Computed values

r²SCAN+rVV10 gives a slab model of the orthorhombic Pca21 Hf0.5Zr0.5O2 (001) surface (free-standing, 6 cation layers) (polar axis c, Hf and Zr in alternate planes, with 1 H2O taken up on each face and 1 × (H⁺ taken off on the positive face and H⁺ added on the negative face) per 26 Å² cell) (remark: not checked against measurements; rough, as the bare film leaves this phase) a cumulative H2O adsorption energy per cell on the initially bare film (negative if energetically favoured) of -3.466 eV.
LDA on r²SCAN+rVV10 geometries gives a t-HfO2 (100) slab in vacuum (P42/nmc, 8 cation layers) (indexed on a 3.6 × 3.6 × 5.2 Å cell, with 3 HCl taken up on each face per 37 Å² cell) (remark: not checked against measurements; rough, as the bare film leaves this phase) an average adsorption energy E_ads per HCl molecule, referenced to the clean slab (negative if favourable) of -1.650 eV.
r²SCAN+rVV10 predicts that a slab model of the orthorhombic Pca21 ZrO2 (011) surface (free-standing, 8 cation layers) (polar axis c, with 2 × (O replaced by 2 F) on each face per 38 Å² cell) (remark: not checked against measurements; includes the effect of the field from its faces' net charge; it may have no barrier to the lower form; rough, as the bare film leaves this phase; only metastable) has a ΔE_rxn per O exchanged for 2 F (clean-slab reference, HF consumed, H2O formed, negative if favored) of -2.052 eV.